| crystal | symmetry | case | theory | remark | result |
|---|---|---|---|---|---|
| D022 TaPd₃ | #139 | Ag_Pd (site 2 of 2), 1 in every 27 substituted | HSEsol | - | D(E) averaged from about 0.4 eV below to about 0.4 eV above E_F 0.271 states/eV per atom |
| TlIn4I5 | Immm | (100) surface, 9.6 Å film | HSE03 | - | calculated energy band gap 2.5 eV |
| SrPdNiSb2 | P4/nmm | - | LDA | - | D(E) averaged from about 0.2 eV below to about 0.2 eV above E_F 0.529 states/eV per atom |
| Mg₂AuSn | #123 | - | r²SCAN+rVV10 | doubtful | D(E) averaged from about 0.2 eV below to about 0.2 eV above E_F 0.297 states/eV per atom |